Calculated properties

At the r2SCAN+D3(BJ) level, Al4P2AsSb (R3m) (+1.5% biaxial strain in the (0001) plane) shows an atomic volume of 23.4 A^3/atom.
According to MS1, WC-type molybdenum monophosphide (+2.4% shear strain between [11-20] and [0001]) has a N(E) within ~0.2 eV of EF of 0.370 states/eV per atom, an average electron speed at the Fermi level of 6.453 10⁵ m/s, an E_strained − E_unstrained of 4.627 meV/atom and a tangential stress of 4.332 GPa.
According to HISS, PbAg2SiS3Se (P1) has a calculated energy band gap of 2.57 eV.
At the r2SCAN+D3(BJ)-ATM level, Zn4TeSe3 (P-43m) shows a formation energy from the elements of -0.74 eV atom⁻¹.